Computed values

1. Ta₂WCo (space group #225): DFT-LDA D(E) averaged from about 0.4 eV below to about 0.4 eV above EF 0.820 states/eV per atom, spin polarization ratio near the Fermi energy 9.87 %, maximum spin magnetic moment on a single atom 0.706 μ_B